Computed values

[HSE03] Mg2NiBr6 in C2/m, sheet, 1 layer: magnetic moment = 0.22 μB per atom
[PBEsol] Mn2Pt5Zn, (100)-oriented film, about 8 Å thick ({110} on the underlying cubic axes): magnetic moment = 1.09 μB per atom
[HSE06] Y2FeGa6, (111)-oriented film, about 15 Å thick (on the ordered crystal's own axes): magnetic moment = 0.26 μB per atom
[r²SCAN] Nb3CrAl2C2 in P3m1, No. 156, (11-20) surface, 7.6 Å film: magnetic moment = 0.30 μB per atom
[r²SCAN] MnNiP in P4/nmm, No. 129, (001) surface, 11.6 Å film: magnetic moment = 1.32 μB per atom
[HSE06] RhCo3Ni2 in P3m1, No. 156, (11-20) surface, 7.6 Å film (remark: doubtful: the run may have ended in a false, metastable or unconverged electronic or spin state): magnetic moment = 1.41 μB per atom
[HSE06] TaCo4Al3 in I4/mmm, No. 139, (100) surface, 10.2 Å film: magnetic moment = 0.46 μB per atom
[HSE06] Mn4BrClI10 in Imm2: magnetic moment = 1.00 μB per atom
[HISS] HfV2SnS8 in Pm, No. 6, isolated sheet, 1 layer: magnetic moment = 0.17 μB per atom
[HISS] UGeTe in I4/mmm, No. 139, (100) surface, 4.1 Å film: magnetic moment = 1.00 μB per atom
[HSE12s] MnCu3Al6 in P3m1, No. 156: magnetic moment = 0.28 μB per atom
[r²SCAN] WIr3Co2, (110)-oriented film, about 8 Å thick (on the ordered crystal's own axes), with Ni for the outermost Co: magnetic moment = 0.54 μB per atom
[HSE06] RuCo2Cu4Au2 in Immm: magnetic moment = 0.69 μB per atom
[LDA (VWN)] L12 Fe3Ge: magnetic moment = 1.58 μB per atom; vs measured: saturation moment per atom 1.65 μB (cubic L1_2 (ε1), 0 K)
[r²SCAN] TiHg, (101)-oriented film, about 14 Å thick, with Pd for the outermost Hg (remark: doubtful): magnetic moment = 0.64 μB per atom
[HSEsol] CsCl-type GdCu: magnetic moment = 3.64 μB per atom
[LDA] Zr3Mn3Ge2Si in P-62m, No. 189: magnetic moment = 0.78 μB per atom
[PBEsol] CoNi3Cu2 in P3m1, No. 156, (11-20) surface, 7.4 Å film: magnetic moment = 0.59 μB per atom
[SOGGA] CoPt5 in P4/mmm, No. 123, (101) surface, 10.6 Å film: magnetic moment = 0.52 μB per atom
[LDA] MnPd4Al5 in P4/mmm, No. 123, (110) surface, 8.5 Å film: magnetic moment = 0.27 μB per atom
[BEEF-vdW] Ni5Au4 in I4/mmm, No. 139: magnetic moment = 0.21 μB per atom
[mBEEF] YFeB in P4/nmm, No. 129: magnetic moment = 0.37 μB per atom
[WC] cobalt metal (Co), (0001)-oriented film, about 10 Å thick, with Ir for the outermost Co: magnetic moment = 1.05 μB per atom
[PBEsol] terbium dodecaboride (TbB12) in Fm-3m, No. 225: magnetic moment = 0.44 μB per atom